Computed values

F8KRbSb2 [C2, monoclinic]
functional: r2SCAN
total (electronic + ionic) dielectric constant: 6.5